First-principles data

PBEsol on HSE06 geometries gives Ca on Ga's site next to Sc on Ga's site in wurtzite GaN (P63mc) (charge 0, spin 1/2, about C1 symmetry, nucleus: Ga with 4 N at 1.92 to 1.99 Å, 1.99 Å from the atom with the most spin) (remark: the isotropic part lacks core polarization) an A$_{iso}$(⁶⁹Ga) of -53.0 MHz and an axial hyperfine coupling constant b of ⁶⁹Ga (with A∥ = a + 2b) of -2.04 MHz.
DD-PBE0 on HSE06 geometries gives Br on O's site in β-Ga2O3 (C2/m) (charge +2, spin 1/2, on the O site with 3 Ga at a mean 1.91 Å, about C1 symmetry, nucleus: Ga with 6 O at 1.92 to 2.16 Å, 2.16 Å from the atom with the most spin) (remark: this charge is never the stable one; the isotropic part lacks core polarization) an A$_{iso}$(⁶⁹Ga) of -45.6 MHz and an axial hyperfine coupling constant b of ⁶⁹Ga (with A∥ = a + 2b) of 2.09 MHz.
hybrid DFT (HSE06) predicts that a Si$_{Ga}$-O$_{As}$ pair in ZB GaAs (charge -1, spin 1/2, about Cs symmetry, nucleus: Ga with 3 As at 2.53 to 2.69 Å and 1 Ga at 2.84 Å, with the most spin, mean of 2 alike) (remark: this charge is never the stable one; the isotropic part lacks core polarization) has an A$_{iso}$(⁶⁹Ga) of 2601 MHz and an axial hyperfine coupling constant b of ⁶⁹Ga (with A∥ = a + 2b) of 17.1 MHz.